Calculated properties

Co4Al3Ni (space group No. 71); GGA-PBEsol; atomic volume: 11.3 Å^3/atom
Pt6GaSn (space group Fm-3m), at 3 GPa; r²SCAN; atomic volume: 15.5 Å^3/atom
TlInCdGeTe4 (space group I222); PET-MAD-S 1.6 (machine-learned potential); atomic volume: 32.4 Å^3/atom
RaP2O6 (space group No. 162); r²SCAN; atomic volume: 12.2 Å^3/atom
Mg2PdAl (space group No. 123), -1.2% strain applied along the [100] axis; LAK; atomic volume: 17.2 Å^3/atom
Pd5Pt (space group No. 189); GGA-PBEsol; atomic volume: 14.7 Å^3/atom
Cd2Al (space group Immm); r²SCAN; atomic volume: 20.2 Å^3/atom
Ti3Se5 (space group No. 15), +1.2% strain applied along the [010] axis; GGA-PBEsol; atomic volume: 19.9 Å^3/atom